Calculated properties

Calculations on ZnGaAlHfN4 (I-4) with HSE06 hybrid DFT yield a formation energy per atom of -0.95 eV per atom.